Calculations on the reaction C2H2N3* + H2O → triazole + OH* at a full inhibitor layer of 1,2,4-triazole (bound by triazole + OH* → C2H2N3* + H2O; 3.4 per nm²) on amorphous SiO₂ surface bearing 4.1 OH groups per nm² (10 Pa gas pressure, 1.45 nm² cell) with transition-state theory on r2SCAN+rVV10 (remark: this method missed its lab check on layers' densities and losses; one patch of a glass that a learned potential made; the slab has a lower form) yield an Ea(from adsorbed state, 250 °C) in the Arrhenius rate law of 0.23 eV, a log10(ν / s⁻¹) of the reaction out of the adsorbed state at 250 °C of 13.2, a log10[k(250 °C)/s⁻¹] for the adsorbed precursor state reacting of 11.0, a base-10 logarithm of the reverse rate coefficient in s⁻¹ at 250 °C of 6.2, an Ea for desorption of the gaseous product (Arrhenius, 250 °C) of 0.54 eV and a log10 of the pre-exponential factor for product desorption in s⁻¹ at 250 °C of 16.7.